First-principles data

According to r2SCAN+rVV10, the R-3m Sr2NBr(10-14)/F-43m GaSb(110) interface has a work of separation of 0.61 J/m², a shortest distance across of 1.86 Å and an interface dipole of -1.63 eV.
According to r2SCAN+rVV10 with HSE06 band edges, P-62m CaAgP(10-10) covered by Pm-3m ThRh3(100) (remark: this method failed a lab check: a barrier's change between two metals on one substrate) has an electron barrier of 0.17 eV and a hole barrier of -0.03 eV.
According to r2SCAN meta-GGA, an Y5Si3/Si(111) Schottky junction, with segregated Au has an interface energy of -0.08 J/m².
At the r2SCAN+rVV10 level, the LaScO3(100) (orthorhombic perovskite type)/Ir(111) interface shows a spacing of 2.02 Å.